Calculated properties

DFT-PBE gives ordered Hf0.5Zr0.5Si0.5Ge0.5O4 in Pm a calculated band gap of 3.79 eV.